DFT results

Q: What does PBEsol give for LaCuZn2 (R3m)?
A: The energy of formation is -0.23 eV/atom.

Task: estimate the PBEsol result for rhombohedral Ba1 F6 V1 (R-3m, rhombohedral).
Answer: net moment 0.12 μB/atom

Task: estimate the GFN1-xTB (tight binding) result for rhombohedral ordered AlP0.25As0.75 (R3m, rhombohedral) (+2% (0001) biaxial strain, out-of-plane dimension fixed).
Answer: energy relative to the unstrained cell 8.210 meV/atom and mean in-plane stress, positive in tension 2.901 GPa

Q: What does PBEsol give for trigonal As1 Cs1 K1 Na1 (P-3m1, trigonal) (using the CsKNaP cell parameters) (remark: doubtful: it relaxed to a cell whose proportions differ from the given one's by over 8%)?
A: The lowest optical phonon at the zone centre (negative if imaginary) is 41.11 cm⁻¹.